Simulation summary

| formula | symmetry | case | theory | remark | result | observed |
|---|---|---|---|---|---|---|
| Ir$_7$RhNi$_2$ | P3m1, #156 | - | r²SCAN | - | volume 13.6 Å^3/atom | - |
| ruthenium monosilicide | Pmmn, #59 | - | LAK | doubtful: it includes the strain energy of another functional's geometry | formation energy per atom -0.49 eV/atom | RuSi (phase not stated): formation enthalpy -15.9 kcal/mol (298 K) |
| Li4MnVAs3O12 | P1 | - | r²SCAN | doubtful | reciprocal of the direction-averaged inverse hole effective mass 5.965 m_0 | - |
| zinc-blende SnGe | - | - | WC | - | electronic density of states near the Fermi level (within about 0.2 eV) 0.053 states/eV per atom | - |
| hafnium dioxide | Pbcn, #60 | - | r²SCAN | - | CBM effective mass 1.00 m_0 | - |
| Nb$_2$VNi | Ama2, #40 | - | HSEsol+SOC | - | calculated band-gap energy 0.00 eV | - |
| Fr$_2$AsOF$_5$ | I4mm, #107 | - | PBEsol | doubtful: the cell isn't fully relaxed | ε$_s$ 5.9 | - |
| tribarium tungstate | Fm$\bar{3}$m, #225 | - | HSE06 | - | calculated minimum direct band gap 4.143 eV | - |
| PtCoGa | C2/m, #12 | - | PBEsol | - | volume 13.1 Å^3/atom | - |
| Ti$_6$Ga$_2$C | Fm$\bar{3}$m, #225 | - | PBEsol | - | formation energy per atom -0.49 eV/atom | - |
| Sc$_2$Au$_2$Zn$_3$ | C2/m, #12 | biaxially strained by -1.2% in the (100) plane | GAM | - | electronic density of states near the Fermi level (within about 0.2 eV) 0.597 states/eV per atom | - |
| V2InN | P63/mmc | - | LDA | - | electronic density of states near the Fermi level (within about 0.2 eV) 0.785 states/eV per atom | - |